DFT results

r2SCAN+rVV10 predicts that the (023) facet of scandium sulfide (Sc3S) (Cmcm, #63) has a surface energy of 1.27 J/m2.
r²SCAN gives the (011) facet of Sr-Mg-In compound Sr3Mg2In9 (Immm, #71) a surface energy of 0.61 J/m2.
r²SCAN predicts that the (10-11) facet of La-Au compound LaAu2 (P6/mmm, #191) has a surface energy of 0.82 J/m2.
r2SCAN+rVV10 predicts that the (100) facet of cesium pentafluorotellurate(IV) (Pbcm, #57) has a surface energy of 0.20 J/m2.